AlN in the B4 (wurtzite) structure, (0001) film at -2% biaxial strain, uniform polarization reversal through the layered hexagonal structure by r2SCAN+rVV10 → volume per cation site (at the transition state) 18.04 Å³, c/a ratio (at the transition state) 1.481, calculated band gap (at the transition state) 4.44 eV
monoclinic HfO2 (space group P2_1/c), Ru_Hf defect, charge -1, spin 1/2, about C1 symmetry, nucleus: O with 1 Ru at 2.00 Å and 2 Hf at 2.04 to 2.06 Å, 2.0 Å from the atom with the most spin by r2SCAN on HSE06 geometries (remark: in a test radical the isotropic part was over 25% off the all-electron value) → isotropic ¹⁷O hyperfine coupling a -1.08 MHz, axial ¹⁷O hyperfine coupling b (A∥ = a + 2b) -4.96 MHz
alpha-Al2O3 (space group R-3c), Ru_Al defect, net spin 1 μB at charge -4 and 0 μB at charge -5 by r2SCAN (remark: one charge is never the lowest (negative U); an unsure charge correction; such values missed their lab check) → emission width at 0 K (hole capture at charge -5) 0.68 eV
gas-phase AlF3⁺ production via e⁻ + AlF3(C2H4) → AlF3⁺ + C2H4 + 2e⁻ by CCSD(T)//ωB97X-D3(BJ) (remark: not checked against measurements) → thermochemical threshold energy at 0 K 15.22 eV